Calculated properties

α-quartz SiO2 (P3221), Hf on Si's site next to S on O's site, charge 0, atom: O with 1 Si at 1.60 Å and 1 Hf at 1.92 Å, 1.9 Å from the defect by PBEsol ΔSCF on r2SCAN geometries (remark: such values missed their lab check) -> O 1s binding energy shift with respect to the pristine bulk -0.94 eV
monoclinic zirconia (P2₁/c, #14), Ru_Zr, charge -3, spin 1/2, about C1 symmetry, nucleus: Zr with 7 O at 1.98 to 2.30 Å, 3.65 Å from the atom with the most spin by DD-PBE0 on HSE06 geometries (remark: not checked against measurements; this charge is never the stable one; the sign means little, as η is near 1) -> ⁹¹Zr quadrupole coupling constant CQ -35.0 MHz
barium zirconate(100) surface (Pm3̄m, #221), cubic perovskite structure, 16.8 Å slab, relaxed in the 1×1 cell, cut between atomic planes 2.10 Å apart, with Zr and O outermost on one side and Ba and O on the other, on the side cut with Ba and O outermost, for the Ba atom 0.14 Å below the outermost atom by r2SCAN meta-GGA (remark: may depend on the slab's thickness) -> atomic displacement along the outward surface normal from the bulk-truncated position -0.16 angstrom, lateral displacement relative to the bulk-terminated position 0.00 angstrom, net Bader charge 1.57 e, nearest Ba–O separation 2.85 angstrom
cyclo[C(CH₂CH₃)CH₂CH₂CH₂CH₂]* → cyclo[C(CH₂CH₃)CH₂CH₂CH₂CH]* + H* on the Al-terminated (100) surface of NiAl by r2SCAN+rVV10//rev-vdW-DF2 (remark: not checked against measurements) -> ΔE of reaction with adsorbates at infinite separation -0.60 eV
beta-gallium oxide, Si_Ga-Oᵢ pair, charge -1, at a 4-fold site of Ga, C1 symmetry, local vibrational mode: the highest of 3 by r2SCAN meta-GGA (remark: the structure may be metastable in r2SCAN) -> fractional contribution to the kinetic energy of the mode from one oxygen atom located 1.71 Å from the defect silicon 0.57, kinetic energy distribution (KED) fraction for the O atom in the defect 0.27, kinetic energy distribution (KED) fraction for the Si atom in the defect 0.06, fraction of the mode's kinetic energy on one O atom 2.34 Å from the defect O atom 0.04
thermal ALD of Mo on Mo(111) from MoO2(acac)2, then O3, then H2, doses: 10 Pa for 2 s then 100 Pa for 10 s then 100 Pa for 10 s, with 5 s purges, acac: acetylacetonate by a mean-field microkinetic model on r2SCAN+rVV10//rev-vdW-DF2 (worse than guessing on published processes) (remark: this model missed its lab check; the precursor already loosens a ligand as it lands; the model has no sink for the precursor's carbon, so any that stays limits growth; a real surface may go on oxidising; saturation is unsure, as dense layers rebuild the surface; no growth of Mo, with solid MoO2 favoured; that may be false, as this functional puts deposition too far uphill) -> net growth per cycle (GPC) of Mo at 100 °C 0.00 atoms/nm², net growth per cycle (GPC) of Mo at 200 °C 0.00 atoms/nm², net growth per cycle (GPC) of Mo at 300 °C 0.00 atoms/nm²
monoclinic hafnium oxide (P2₁/c, #14), In_Hf-Y_Hf pair, charge -1, spin 1/2, about C1 symmetry, nucleus: Hf with 7 O at 2.03 to 2.24 Å, 2.13 Å from the atom with the most spin by PBEsol on HSE06 geometries (remark: this charge is never the stable one) -> Voronoi spin population of the atom -0.009 electrons
zinc-blende ZnS, Pb_Zn, charge +2, atom: S with 3 Zn at 2.42 Å and 1 Pb at 2.52 Å, 2.5 Å from the defect by r2SCAN meta-GGA -> net Bader charge on S in the ground state -0.79 e, Bader charge difference Δq of S (defective minus pristine crystal) 0.15 e
a free-standing (101) film of 4 cation layers cut from polar orthorhombic (Pca21) Hf0.5Zr0.5O2, polar axis c, Hf and Zr in alternate planes, with 3 H2O taken up on each face and 1 × (H⁺ taken off on the positive face and H⁺ added on the negative face) per 37 Å² cell by HSE06 on r2SCAN+rVV10 geometries (remark: not checked against measurements; the bare film is only metastable; sensitive to the arrangement of H) -> ionization energy shift with respect to the bare film (referenced to the bulk band edge, average of both faces) -0.11 eV
β-Si₃N₄(0001) surface with 6.0 NH₂/nm² and 6.0 NH/nm², reaction N-H* + SnMe(NMe2)3 → N-SnMe(NMe2)2* + HNMe2 (first ligand exchange), 1.50 nm² cell by r2SCAN+rVV10 -> theoretical gap between the highest occupied and lowest unoccupied levels of the unreacted thin slab (surface states included) 3.70 eV, theoretical thin-slab Eg at the TS including surface states 3.41 eV, theoretical thin-slab Eg including surface states after reaction and desorption of any gaseous byproduct 3.59 eV
silicon, Au_Si-Mnᵢ pair, net spin 4 μB at charge 0 and 5 μB at charge -1 by HISS (remark: such values missed their lab check) -> vertical emission energy for radiative electron capture at charge state 0 0.34 eV, vertical photoionisation energy for electron release from charge state -1 0.55 eV, vertical emission energy for radiative hole capture at charge state -1 0.88 eV, optical ionization energy (vertical) for hole detrapping from charge 0 1.08 eV
bare AlSb(110) surface, reaction GaCl3(g) → GaCl2* + Cl* (dissociative adsorption; GaCl2 goes to the Sb atom and Cl to the Al atom) at two bonded surface atoms (bare Al and bare Sb), 1.61 nm² cell by transition-state theory on HSE06-D3(BJ)//r2SCAN+rVV10 (remark: r2SCAN+rVV10 missed its lab check on barriers; the saddle may be that of another motion) -> log10 of the rate constant in s⁻¹ from the adsorbed state at 400 °C 9.1, log10 of the rate constant in s⁻¹ from the adsorbed state at 550 °C 9.8, log10 of the rate constant in s⁻¹ from the adsorbed state at 700 °C 10.4
rutile GeO2 (P42/mnm) with Mo on 4.17% of the Ge sites (1.5×10²¹ cm⁻³), periodic array of neutral dopants, at the undoped r2SCAN lattice, no spin-orbit coupling by TASK on r2SCAN geometries (remark: not checked against measurements) -> cell volume times rms matrix element of the dopant potential between conduction states separated by 0.73 Å⁻¹ and lying 1.54 eV from the band edge 41 eV Å³
the reaction HfCp(NH)* → Hf(Cp)* + NH* on Hf/N-terminated HfN(100) by harmonic transition-state theory on r2SCAN+rVV10//rev-vdW-DF2 (remark: the same calculation in rev-vdW-DF2 missed its lab check on barriers) -> 200 °C forward rate constant, log10(k/s⁻¹) -12.7, 300 °C forward rate constant, log10(k/s⁻¹) -8.2, 400 °C forward rate constant, log10(k/s⁻¹) -5.1, log10 of the reverse rate constant in s⁻¹ at 300 °C, per site at unit coverages 8.6
gallium nitride, In_Ga-Mn_Ga pair, charge +2, spin 1, about C1 symmetry, nucleus: Mn with 4 N at 1.78 to 1.82 Å, part of the defect and with the most spin by HSE06 hybrid DFT (remark: not checked against measurements) -> ⁵⁵Mn quadrupole coupling constant CQ -9.89 MHz, electric field gradient asymmetry parameter 0.34
the reaction CH2C(O)CHC(CH)O* → CHC(O)CHC(CH)O* + H* on Ir(100) by RPBE//rev-vdW-DF2 -> forward activation barrier from the adsorbed reactant 0.55 eV
theta-alumina (C2/m, #12), F_O-N_O pair, charge +1, spin 1/2, on the O site with 3 Al at a mean 1.83 Å and the O site with 3 Al at a mean 1.79 Å, about C1 symmetry, nucleus: N with 3 Al at 1.83 to 1.88 Å, part of the defect and with the most spin by HSE06 hybrid DFT -> smallest-magnitude principal value of the ¹⁴N hyperfine tensor -15.8 MHz, nitrogen-14 hyperfine interaction tensor eigenvalue with the middle absolute value -16.0 MHz, largest-magnitude principal value of the ¹⁴N hyperfine tensor 104 MHz, part of the ¹⁴N hyperfine constant a_iso due to core-electron spin polarization -39.4 MHz
dimolybdenum nitride (I4₁/amd, #141), Zr_Mo by r2SCAN meta-GGA -> QTAIM atomic charge q(Zr) 1.61 e, magnetic moment on the Zr atom 0 μB, defect relaxation volume 4.8 Å3, nearest Zr–N separation 2.16 angstrom
initially clean Rh(111) after adsorption of 5.4 N atoms per nm², 0.75 nm² cell by r2SCAN+rVV10 (remark: r2SCAN+rVV10's magnetism here may be an artefact) -> back-bond scission count per cell 0
the reaction TaF5* → TaF4* + F* on Si-terminated TaSi2(10-12) precovered with 6.5 I per nm², 1.53 nm² cell by RPBE//rev-vdW-DF2 (remark: the search may have missed a lower arrangement of the layer) -> saddle-point energy with respect to the gaseous reactant 2.10 eV
P21/c monoclinic phase of HfO₂ with Ca dopants on 3.12% of cation sites and W co-dopants on 3.12%, stress-free, one quasi-random Hf30CaWO64 cell by r2SCAN+rVV10 (remark: not checked against measurements) -> shortest pseudocubic lattice parameter 5.094 angstrom, intermediate pseudo-cubic cell parameter 5.188 angstrom, longest edge of the pseudocubic cell 5.255 angstrom
P diffusion in bulk hcp Ru by DFT (PBEsol) (remark: the same calculation in r2SCAN missed its lab check) -> substitutional P energy relative to the most stable P site there 0.00 eV, energy of substitutional P paired with an Ru-site vacancy, relative to the lowest-energy P state there 2.54 eV, relative stability of the P interstitial/interstitialcy (energy above the lowest-energy P state there) 3.37 eV
SiBrI₃_ads → SiBrI₂_ads + I_ads on silicon-terminated Mo₅Si₃(110) by harmonic transition-state theory on RPBE//rev-vdW-DF2 (remark: the barrier may be too low, as DFT didn't follow the whole path) -> 200 °C forward rate constant, log10(k/s⁻¹) 9.0, 300 °C forward rate constant, log10(k/s⁻¹) 9.6, 400 °C forward rate constant, log10(k/s⁻¹) 10.1, log10 of the reverse rate constant in s⁻¹ at 300 °C, per site at unit coverages 6.3, log10 of the reactive sticking probability at 300 °C -2.7
2-atom Nb cluster on bare W-terminated WC(0001), lowest form found, unreacted with the surface by DFT (PBEsol) (remark: the same calculation in r2SCAN+rVV10 missed its lab check) -> binding energy per atom relative to isolated adatoms (positive = bound) 0.33 eV, detachment energy of one atom to an isolated adatom 0.67 eV, energy per atom relative to the bulk metal 0.89 eV
amorphous In₂O₃, O atom (bonded to 3 In; 3.66 Å from the defect) at an O vacancy with one H 2.5 Å away (charge -1; as H on metal; the missing O was bonded to 3 In; the metals nearest to the vacant site are In at 1.7 Å, In at 2.0 Å, In at 2.5 Å, In at 3.3 Å and In at 4.0 Å) by r2SCAN meta-GGA (remark: not checked against measurements; a learned potential made the glass; it may ionize in a larger cell; metals trap two of the electrons, and in HSE06 such forms are almost never as stable as charge +1; without the cell's charged background, about 0.2 eV higher per unit of positive charge; with the core hole its sign may differ) -> O 1s binding energy shift in the initial-state approximation, relative to the O mean in the pristine film -0.39 eV, O 1s binding energy shift in the initial-state approximation, relative to the same atom without the defect 0.01 eV
amorphous In-Ga-Zn oxide (In:Ga:Zn = 1:1:2), O atom (bonded to 1 In and 3 Zn at 1.96 to 2.27 Å), defect-free, quenched sample 7 by r2SCAN meta-GGA (remark: such values missed their lab check; a learned potential made the glass) -> ¹⁷O quadrupolar coupling constant C_Q -1.82 MHz, quadrupolar asymmetry parameter ηQ 0.66
H interstitial in amorphous In-Ge-O (In:Ge = 5:1), charge -1, with H bonded to In at 1.68 Å, and 2.38 Å from the nearest O by r2SCAN meta-GGA (remark: a learned potential made the glass; this method's wavenumbers just missed their lab check) -> highest hydrogen mode frequency, harmonic 1951 cm-1, net charge on H by Bader partitioning -0.27 e
Y-substituted polar orthorhombic HfO₂ with Y on 12.5% of cation sites and 3.12% of the O sites vacant to compensate it, (111) film at +2% biaxial strain, one quasi-random Hf28Y4O62 cell, uniform polarization reversal through the tetragonal structure by r2SCAN meta-GGA (remark: not checked against measurements) -> polarization switching barrier 33.5 meV per formula unit, relative energy of the reversed state (initial state = 0, dopants not redistributed) 28.7 meV per formula unit, spontaneous polarisation along c, taken as half the switched charge 34.6 μC cm⁻²
low-density amorphous InGaZnO₄ (4.75 g/cm³), Zn atom (neighbours O at 2.05, 2.06, 2.07, 2.08 and 2.17 Å; nearest metal Ga at 2.82 Å; 3.05 Å from the defect) at an O vacancy with one H 3.6 Å away (charge 0; as H on metal; the missing O was bonded to 1 In, 2 Ga and 1 Zn; the metals nearest to the vacant site are Ga at 1.8 Å, Zn at 2.7 Å, Ga at 3.0 Å, Ga at 3.4 Å and Ga at 3.7 Å) by HSE06 on r2SCAN geometries (remark: a learned potential made the glass; this form is never the stable one in HSE06) -> atomic s spin population ρs in the PAW sphere 0.002 electrons, p-projected spin density integrated over the atomic PAW sphere 0.001 electrons, d-projected spin population within the atomic PAW sphere 0.001 electrons
polar orthorhombic (Pca21) HfO2 with Y on 6.25% of the cation sites and compensating vacancies on 1.56% of the O sites, (001) film at +2% biaxial strain, one quasi-random Hf30Y2O63 cell, uniform polarization reversal with oxygen crossing the cation planes, through Pbcm by r2SCAN+rVV10 (remark: not checked against measurements) -> polarization switching barrier 167.9 meV per formula unit, relative energy of the reversed state (initial state = 0, dopants not redistributed) 3.9 meV per formula unit, spontaneous polarisation along c, taken as half the switched charge 69.9 μC cm⁻²
the gas-phase dissociative electron attachment e⁻ + FeI(CO)3 → Fe(CO)3 + I⁻ by CCSD(T)//ωB97X-D3(BJ) (remark: not checked against measurements; some of this molecule's thresholds have a large triples correction; a ground state's spin is unsure; spin-contaminated) -> thermochemical threshold Eth(0 K) -0.39 eV
a shorted capacitor of polar (Pca21) HfO2 (001) between O-ended RuO2(100) electrodes, 8 cation planes thick, rutile RuO2 strained to fit the film, abrupt single-domain model, polarization counted from cubic fluorite, polarized from bottom to top, with one O moved from the film's outermost layer into the electrode at the top interface, one per 79 Å², neutral cell, planes counted from the interface that the polarization points away from by r2SCAN+rVV10 (remark: not checked against measurements; an electrode reconstructed) -> mean cation Bader charge q_Bader in cation plane 7 2.65 e, mean cation Bader charge q_Bader in cation plane 8 2.60 e